{"formula": "alpha-Al2O3", "sg": "R-3c", "case": "interstitial Cu, in the lowest form on its migration path", "xc": "GGA-PBEsol", "remark": "not checked against measurements", "trace of the relaxation volume tensor for q = +2, E_F at the VBM [Å3]": 11.9, "relaxation volume in charge state +2 with the Fermi level at the conduction band minimum [Å3]": 28.3}